First-principles data

Within HSE06, C in place of Si close to the boundary between the SiO2 film and the 4H-SiC(11-20) substrate (mixed C/O coordination (1 C, 3 O), 0.6 Å inside a-SiO2 from interface 2) (remark: one site in one model; a metastable level; this method missed its lab check) is found to have a +1/0 CTL referenced to the VBM of amorphous SiO2 of 2.36 eV and an E_C − E_t (+1/0, a-SiO2) of 5.11 eV. a Si vacancy near the interface of nitrided SiO2 on Si(110) (Si side of interface 1, 8.4 Å in, site bound to 4 Si) was studied in HSE06 (remark: one site in one model; this method missed its lab check), where its 0/-1 CTL referenced to the VBM of amorphous SiO2 equals 4.24 eV, its E_C − E_t (0/-1, a-SiO2) equals 3.23 eV, its -1/-2 trap level above the silicon valence band edge equals 0.83 eV, its E_C − E_t (-1/-2, Si) equals 0.30 eV, its -1/-2 CTL referenced to the VBM of amorphous SiO2 equals 4.30 eV and its E_C − E_t (-1/-2, a-SiO2) equals 3.17 eV. Within HSE06, an oxygen vacancy close to the interface between amorphous SiO2 and (010) β-Ga2O3 (3.7 Å into the β-Ga2O3 layer from interface 1, site with 3 gallium neighbours) (remark: one site in one model; a metastable level; this method missed its lab check) is found to have a +1/0 CTL referenced to the VBM of amorphous SiO2 of 3.29 eV and an E_C − E_t (+1/0, a-SiO2) of 4.18 eV. V_Ge near the SiO2/Si0.25Ge0.75(001) interface (Si0.25Ge0.75 strain-relaxed) (at a depth of 6.1 Å in the Si0.25Ge0.75 from interface 2, with 3 Ge + 1 Si as nearest neighbors) was studied in HSE06 (remark: one site in one model; a nearby site is lower; a lower state of another sort isn't counted; this method missed its lab check), where its -2/-3 CTL referenced to the VBM of amorphous SiO2 equals 5.17 eV and its E_C − E_t (-2/-3, a-SiO2) equals 2.30 eV. Within HSE06, Ta on Hf's site near the interface of monoclinic HfO2(001) on amorphous SiO2 (site bonded to 7 O atoms, 1.0 Å on the monoclinic HfO2 side of interface 2) (remark: one site in one model; this method missed its lab check) is found to have a 0/-1 CTL referenced to the VBM of amorphous SiO2 of 6.29 eV and an E_C − E_t (0/-1, a-SiO2) of 1.18 eV.